DFT results

## CTGS (catangasite), crystal structure from r2SCAN with D4 dispersion
DFT-r2SCAN results
remark: of the electrons alone, at long wavelengths
refractive index: 1.81
birefringence: 0.0694